Simulation summary

According to SevenNet-l3i5 (machine-learned potential), ordered Si0.5Ge0.5S (Cm) (remark: doubtful: it includes the strain energy of another functional's geometry) has a mixing energy relative to SiS and GeS in the Cmc21 structure of 17.09 meV/atom.